When hexafluorobutadiene adsorbed on bare monoclinic ZrO2(-111) (molecular adsorption, coverage 0.75 nm⁻²) is calculated with r²SCAN+rVV10 (remark: at best metastable, as a reacted form is lower in r2SCAN+rVV10), the shortest adsorbate–surface F–Zr distance is 2.51 Å, the shortest adsorbate–surface C–Zr distance is 2.46 Å, the shortest adsorbate–surface C–O distance is 1.33 Å, the largest adsorption-induced change in C-C bond length is 0.188 Å and the largest change in C–F bond distance upon adsorption is 0.139 Å.

When atomic F adsorbed on bare ZrN(100) (coverage 0.73 per nm²) is calculated with r²SCAN+rVV10 (remark: the program warned about an electronic state), the shortest adsorbate–surface F–Zr distance is 1.97 Å.